Computed values

| formula | space group | case | lab value | theory | remark | surface energy per unit area [J m⁻²] |
|---|---|---|---|---|---|---|
| SnCuAg2 | Pm | (0 1 0) facet, 11.5 Å thick film | - | DFT-r2SCAN | doubtful: it includes the strain energy of another functional's geometry | 0.70 |
| Si2CGe | Pmn21 | (100) surface, 4.9 Å film | - | SevenNet-0 (machine-learned potential) | - | 0.84 |
| AgCa | Cmcm | (1 0 0) facet, 4.1 Å thick film | - | r²SCAN+rVV10 | doubtful: it includes the strain energy of another functional's geometry | 0.79 |
| NiCu | Pm-3m | (110) surface, 7.9 Å film | - | DFT-PBEsol | - | 2.03 |
| CoRh | C2/m | (0 0 1) facet, 15.8 Å thick film | - | DFT-r2SCAN | doubtful: it includes the strain energy of another functional's geometry | 2.32 |
| MoP (molybdenum phosphide) | P-6m2 | (11-20) facet, 6.4 Å thick film | - | PET-OMat-S (machine-learned potential) | - | 2.27 |
| Zn2CdMgO4 | P3m1 | (11-20) facet, 5.0 Å thick film | - | DFT-PBEsol | - | 1.00 |
| ZnMg4O5 | C2/m | (1 1 0) facet, 5.6 Å thick film | - | rigid-ion Morse (force field) | - | 2.27 |
| MoVN2 | P-3m1 | (10-10) facet, 4.9 Å thick film | - | PET-OMat-S (machine-learned potential) | - | 1.79 |
| BiPdHf | I4mm | (1 1 0) facet, 9.6 Å thick film | - | DFT-PBEsol | doubtful: it includes the strain energy of another functional's geometry | 1.17 |
| BeLiAs | P4/nmm | (1 0 0) facet, 5.6 Å thick film | - | PET-MAD-S 1.6+D3(BJ) (machine-learned potential) | - | 0.93 |
| TiTaO4 | I-4m2 | (100) surface, 5.9 Å film | - | MACE-MPA-0 (machine-learned potential) | - | 0.78 |
| Ag2Mg | Immm | (0 0 1) facet, 8.8 Å thick film | - | DFT-r2SCAN | doubtful: it includes the strain energy of another functional's geometry | 1.14 |
| Ni2Ge | Pnma | (001) surface, 10.9 Å film | - | PET-OMat-S (machine-learned potential) | - | 1.62 |
| W (tungsten) | - | (1 1 0) facet, 6.7 Å thick film | W (Im-3m): mean surface energy 2.9 J/m² (crystal-vapour) | BLYP+SOC | doubtful: it includes the strain energy of another functional's geometry | 2.52 |
| anticotunnite cesium selenide | - | (0 0 1) facet, 21.4 Å thick film | - | DFT-PBEsol | - | 0.18 |
| cubic GaMo4Se8 | - | (0 0 1) facet, 15.2 Å thick film | - | DFT-r2SCAN | doubtful: it includes the strain energy of another functional's geometry | 0.34 |
| TiGe2O6 | C2 | (0 0 1) facet, 17.3 Å thick film | - | DFT-PBEsol | - | 0.72 |
| Sc2AlN3 | Immm | (001) surface, 9.2 Å film | - | DFT-PBE | doubtful: it includes the strain energy of another functional's geometry | 2.50 |
| wurtzite beryllium oxide | P63mc | (10-10) facet, 9.3 Å thick film | - | DFT (LDA) | doubtful: it includes the strain energy of another functional's geometry | 1.71 |
| CuPt-ordered GaAlAs2 | R3m | (11-20) surface, 10.1 Å film | - | DFT (LDA) | doubtful: it includes the strain energy of another functional's geometry | 0.88 |
| ZrNiGe2 | Pmn21 | (100) surface, 3.9 Å film | - | PET-OMat-S (machine-learned potential) | - | 1.14 |
| SnGe2SeTe2 | Cm | (010) surface, 10.4 Å film | - | MACE-MPA-0 (machine-learned potential) | - | 0.25 |
| anti-CdI2-type dititanium oxide | - | (10-10) facet, 10.2 Å thick film | - | DFT-PBE | doubtful: it includes the strain energy of another functional's geometry | 2.63 |